Q: What does DFT-PBE give for a (110)-oriented chalcopyrite CuGaSe2 surface (10.0 Å film)?
A: The average nearest-neighbor distance is 2.406 Å, the slab thickness d between the centres of the outermost atoms is 8.800 Å and the shortest interatomic contact is 2.344 Å.

Q: What does DFT (r2SCAN) give for chlorine at the carbon position (Cl(C)) in rhombohedral TiNbCN in R3m, #160 (7.69% Cl)?
A: The average DOS within approximately ±0.4 eV of the Fermi level is 0.342 states/eV per atom.

Task: estimate the DFT (LDA) result for monoclinic ordered Sn0.5Ge0.5SeS in P2/m, #10.
Answer: ΔE_f -0.36 eV/atom

Q: What does revPBE give for the (100) surface of RhTe2 in Pnnm (10.8 Å film) (remark: doubtful: it includes the strain energy of another functional's geometry)?
A: The surface formation energy is 0.75 J m⁻².

Q: What does HSE06@PBE give for a (111)-oriented cubic SrH2 surface in Fm-3m, #225 (13.5 Å film)?
A: The ionization potential (IP) is 4.68 eV.

Task: estimate the rev-vdW-DF2 result for a sheet of Ge4SSe3 in Pmc21 (2 layers).
Answer: average nearest-neighbor distance 2.521 Å, thickness t measured between outermost atomic centres 8.125 Å and mean spacing of neighbouring layers 5.466 Å

Q: What does DFT (LDA) give for K2Se3 in Cmc21?
A: The ΔE_f is -0.83 eV/atom.

Q: What does DFT (r2SCAN) give for phosphorus at the sulfur position (P(S)) (next to 2 Sn and 1 Ti) in rhombohedral TiSn3S8 in R-3m, #166 (1 in 16)?
A: The theoretical width of the largest electronic gap close to E_F is 0.598 eV and the theoretical gap between the highest occupied and lowest unoccupied levels is 0.598 eV.

Task: estimate the DFT-PBEsol result for a (001)-oriented monoclinic CoNiSi2 surface in P21, #4 (13.3 Å film).
Answer: average DOS within approximately ±0.2 eV of the Fermi level 0.475 states/eV per atom

Q: What does EAM (force field) give for FePtNi2 in Pmmm (remark: without LO-TO splitting)?
A: The highest-frequency Γ mode without LO–TO splitting is 295 cm⁻¹.

Q: What does DFT-PBEsol give for a slab model of the (110) surface of FePt (about 11 Å thick ({100} on the underlying cubic axes), with Mn for the outermost Fe)?
A: The electron work function is 4.79 eV.

Task: estimate the DFT-PBE result for trigonal Ga6AsP2Sb3 in P31m, #157.
Answer: average DOS within approximately ±0.4 eV of the Fermi level 0.069 states/eV per atom and mixing energy relative to Ga2AsSb and Ga2PSb in the P3m1 structure -1.317 meV per atom

Q: What does hybrid DFT (HSE06) give for the (010) surface of InGaAl2Sb4 in Cm (11.0 Å film)?
A: The electron affinity (EA) is 3.98 eV.

Task: estimate the PBE+D3(BJ) result for monoclinic CaCdI4 in P2/m, #10.
Answer: polycrystalline shear modulus in the Voigt-Reuss-Hill approximation 8.00 GPa, Hill Young's modulus E_H 20.44 GPa and Poisson's ratio from the Hill-averaged bulk and shear moduli 0.278

Task: estimate the PW91 result for a slab model of the (001) surface of TiMo (about 10 Å thick ({211} on the underlying cubic axes)).
Answer: electron work function 3.47 eV

Q: What does DFT-PBEsol give for a slab model of the (0001) surface of Ag (about 12 Å thick) (remark: doubtful)?
A: The average DOS within approximately ±0.2 eV of the Fermi level is 0.293 states/eV per atom.